Calculated properties

We ran PBE+U on CoF2 [P42/mnm] (-4.5% biaxial strain in the (001) plane, other dimensions held) and found that its net magnetization is 0.00 μB per atom.

We ran GGA-PBEsol on SrC2N2S2 [C2/c] (-3% equibiaxial strain in (001)) and found that its directionally averaged hole effective mass (harmonic mean) is 1.779 m_e, its strain energy is 6.547 meV atom⁻¹ and its average in-plane stress (σxx + σyy)/2 (tensile > 0) is -1.870 GPa.

When HgCdS2 [P63mc] (+2.25% shear strain between [0001] and [11-20]) is calculated with LDA, the strain energy is 0.517 meV atom⁻¹ and the σ_shear is 0.305 GPa.

We ran GGA-PBE on Al7Fe2Sr3 [R-3m] and found that its average volume per atom is 20.8 Å^3/atom.

When AgAu2Ge [P-6m2] is calculated with PBE+D3(BJ), the N(E) within ~0.2 eV of EF is 0.448 states/eV per atom and the average band velocity magnitude at EF is 8.186 10⁵ m/s.

We ran PBE+U on NiCuLiO2 [Pnma] and found that its max. atomic spin moment ms is 1.260 μB.

We ran PET-MAD-S 1.6+D3(BJ) (machine-learned potential) on wurtzite GaN [P63mc] (-0.5% equibiaxial strain in (0001)) and found that its strain energy is 0.797 meV atom⁻¹ and its average in-plane stress (σxx + σyy)/2 (tensile > 0) is -2.259 GPa.

We ran revTPSS on TiCrCN [Cm] and found that its N(E) within ~0.4 eV of EF is 0.281 states/eV per atom and its max. atomic spin moment ms is 1.940 μB.